DFT results

BrGaS (space group Pmn2₁, no. 31), 2D form, 2 ML by SCAN -> calculated band gap E_g 2.70 eV